Ta₂AlC MAX phase [No. 194], silicon substitutional on aluminum (Si_Al), 1 in 8 by DFT-PBEsol => density of states within about 0.4 eV of the Fermi level 0.331 states/eV per atom
Sc₄Sn₃ [No. 220] by SCAN (remark: doubtful: the average over energy may be far from the value at the Fermi level itself, and can even change the other way) => density of states within about 0.4 eV of the Fermi level 0.620 states/eV per atom
VMoMnFeAl(112̄0) slab [No. 160], 4.1 Å film by DFT-HSE06 => calculated band gap 0.00 eV
MnPt₃(0001) slab [No. 194], 11.2 Å film by PBEsol+DMFT => calculated band gap 0.00 eV
SrMg₄Pd₂ [No. 136], gold substitutional on palladium (Au_Pd), 1 in 8 by MACE-MPA-0 (machine-learned potential) => substitution energy -0.09 eV
Ba₂LaNbO₆ [No. 148], titanium substitutional on niobium (Ti_Nb), 1 in 4 by OFR2 => net spin moment of the cell 1 μB, largest spin moment on one atom 0.121 μB
Ga₄Se₃S [No. 12] by DFT (LDA) (remark: doubtful: it includes the strain energy of another functional's geometry) => energy of formation -0.61 eV/atom
Ga₃AlAs₂Sb₂ [No. 5], neutral gallium vacancy (V_Ga) (site 2 of 2), 32-atom cell, from the pure elements by DFT-r2SCAN => defect formation energy 2.91 eV
BaPt₂Sb₂ [No. 12] by vdW-DF2 => density of states within about 0.2 eV of the Fermi level 0.567 states/eV per atom
NaSr₃TaO₆ [No. 167], neutral tantalum antisite on the sodium site (Ta_Na), 44-atom cell, from the pure elements by DFT-HSE06 (remark: doubtful: it includes the strain energy of another functional's geometry) => defect formation energy 3.56 eV
Pt₄Sn [No. 87] by r2SCAN+SOC => density of states within about 0.2 eV of the Fermi level 0.650 states/eV per atom
HfMoGa₆ [No. 123] by BEEF-vdW => density of states within about 0.4 eV of the Fermi level 0.421 states/eV per atom
ScInN2 [P3m1], (11-20) surface, 3.6 Å film by N12 (remark: doubtful: it includes the strain energy of another functional's geometry) => surface energy 1.28 J/m2
FeCo3Ni12 [Amm2] by DFT-r2SCAN => volume 10.7 Å³/atom
Rb₂CdCl₂Br₂ [No. 139] by DFT (LDA) => elastic Debye temperature 152.4 K
Ti₂TaAl₉ [No. 2] by DFT-PBEsol => density of states within about 0.4 eV of the Fermi level 0.351 states/eV per atom